Computed values

Compound	Theory	Formation energy [eV per atom]
beta-yttrium(III) borohydride	r²SCANh	-0.34